Task: estimate the r²SCAN+rVV10 result for the reaction Al* + 3 F* + 3 CH3COOH(g) → Al(CH3COO)3(g) + 3 HF(g) at the added Al atom (originally bonded to 5 F) on α-AlF3(01-12) with a single AlF3 ad-unit (1.92 nm² cell) (remark: this method missed its lab check on which materials etch).
Answer: overall reaction energy per atom removed 3.07 eV